* Zr₇Te [Fm3̄m]: PBEsol mean density of states in a window of roughly ±0.4 eV centred on EF 1.154 states/eV per atom
* HfNiSi3 [Cmmm], (010) surface, 10.1 Å film: r2SCAN average nearest-neighbor distance ⟨dNN⟩ 2.346 Å, geometric slab thickness excluding atomic radii 8.140 Å, closest atom–atom distance 2.143 Å
* rhombohedral NdOF, (0001) surface plane, film thickness 19.5 Å: r2SCAN (remark: doubtful: the run may have ended in a false, metastable or unconverged electronic or spin state) γ_surf 1.69 J m-2
* WAg [Cmme], (100) surface, 9.4 Å film: HSE06 calculated band-gap energy 0.00 eV
* CuRu₂Ti₃ [P4/mmm]: PBEsol V/N 14.1 Å3/atom
* MoSi2-type PdTi₂ [I4/mmm], palladium-site silver, 1 out of 9: PBEsol mean density of states in a window of roughly ±0.4 eV centred on EF 0.784 states/eV per atom
* GaTi₅Sb₂ [I4/mcm], (101) surface plane, film thickness 6.9 Å: PBEsol mean density of states in a window of roughly ±0.2 eV centred on EF 1.299 states/eV per atom
* AlBNP [P3m1], (112̄0) surface plane, film thickness 9.5 Å: LDA IP 5.21 eV
* Sn4C2PSe [Amm2]: HSE06 calculated band-gap energy 0.00 eV
* Zn₅Au₄Y₂ [Fmmm]: vdW-DF3-opt1 mean density of states in a window of roughly ±0.4 eV centred on EF 0.379 states/eV per atom
* Ir3Rh [I4/mmm], (100) surface, 3.8 Å film: PBEsol γ_surf 3.18 J m-2
* V3CrRu4 [Im-3m]: PBEsol (remark: doubtful: the cell and its end members may not have kept one structure) formation energy referenced to the Pm3̄m phases of VRu and CrRu -24.29 meV per atom
* Zn₂IrTa [F4̄3m], zinc-site nickel (next to 4 Ir and 4 Zn), 1 out of 16: r2SCAN a 6.174 Å, ⟨dNN⟩ (dopant site, 8-fold coordination) 2.652 Å, lattice volume change on a per-atom basis -0.373 %
* FrAsSe₃ [P2₁], neutral vacant francium site, 30 atoms/cell: PBEsol (remark: doubtful: the moment doesn't fit the electron count, so bands are partly filled on this k-mesh) calculated largest spacing between adjacent energy levels near the Fermi level 1.176 eV, calculated highest occupied to lowest unoccupied eigenvalue gap 0.000 eV
* Li₂H₆SO₃ [Amm2]: rev-vdW-DF2 ΔHf -1.13 eV/atom
* NiYSi [I4₁md], neutral vacant yttrium site, pure-element reservoirs, 30-atom supercell: MACE-MPA-0 (machine-learned potential) energy of formation 4.27 eV